Simulation summary

an O vacancy near the interface of HfO2/SiO2 on Si(001) (model 2) (0.3 Å into the amorphous HfO2 from interface 3, the second interface of SiO2 with HfO2, at a site bonded to 3 Hf) was studied in HSE06 (remark: one site in one model; one charge is only metastable; the glass itself may hold the carrier; the defect moves or rebonds away from this site; not converged with the cell's size; a lower structure may be missing; this method missed its lab check), where its trap energy ET − EV for the +2/0 transition, referenced to the Si valence band equals 1.90 eV, its trap depth below the Si conduction band, +2/0 transition equals -0.77 eV, its Et − Ev (+2/0), a-HfO₂ equals 4.67 eV, its depth of the (+2/0) defect level below the conduction band edge of amorphous HfO₂ equals 0.89 eV, its Et − Ev (+2/0), a-SiO₂ equals 5.48 eV and its depth of the (+2/0) defect level below the conduction band edge of amorphous SiO₂ equals 1.99 eV.